Calculated properties

compound	theory	remark	insulator density [g/cm^3]	ε_inf (insulator)
silicon channel with an a-ErLaO3 dielectric	DFT-r2SCAN	a learned potential made the glass; this method failed its lab check	7.226	3.984
4H-SiC channel with an a-Ca2Y2O5 dielectric	DFT-r2SCAN	a learned potential made the glass	3.921	3.492
1L molybdenum disulfide channel with an a-Be0.5Si0.5O1.09N0.27 dielectric	DFT-r2SCAN	a learned potential made the glass; this method failed its lab check	2.366	2.595
4H-SiC channel with an a-Ba0.5Zr0.5O1.29N0.14 dielectric	DFT-r2SCAN	a learned potential made the glass	5.002	3.791
germanium channel with an a-Al0.5Ga0.5O1.09N0.27 dielectric	DFT-r2SCAN	a learned potential made the glass; this method failed its lab check	3.874	3.257
gallium nitride channel with an a-Sc0.6Sn0.4O1.7 dielectric	DFT-r2SCAN	a learned potential made the glass	4.615	3.820
silicon channel with an a-BeO dielectric	DFT-r2SCAN	a learned potential made the glass; this method failed its lab check	2.383	2.650
1L tungsten disulfide channel with an a-Pr0.8B0.2O1.5 dielectric	DFT-r2SCAN	a learned potential made the glass; this method failed its lab check	5.920	3.899